Simulation summary

When ZrIrCo4 (F-43m) (+1.5% uniaxial strain along [001], other dimensions held) is calculated with GGA-PBEsol, the net moment is 1.00 μB per atom.

When monoclinic LiFeI<sub>4</sub> (P2/m) is calculated with HSEsol, the net moment is 0.83 μB per atom.

When monoclinic Mn<sub>3</sub>Pd<sub>7</sub> (C2/m) (ferromagnetic configuration) is calculated with LDA, the net moment is 1.33 μB per atom.

When trigonal PbMn<sub>2</sub>F<sub>6</sub> (P-31m) (spins antiparallel between neighbouring (0001) planes) is calculated with SCAN+rVV10, the net moment is 0.00 μB per atom.

We ran HSE on monoclinic CrPt<sub>5</sub> (Pm) (+2.4% axial strain along [010] at fixed cross-section) and found that its net moment is 0.00 μB per atom.

When tetragonal Mn<sub>2</sub>CoAl<sub>3</sub> (P4/mmm) is calculated with GGA-PBEsol, the net moment is 0.75 μB per atom.

We ran GGA-PBEsol on α-manganese sulfate and found that its net moment is 0.83 μB per atom.

When CdMnSe2 (Cm) (-0.8% biaxial strain in the (001) plane) is calculated with PBE0, the net moment is 0.00 μB per atom.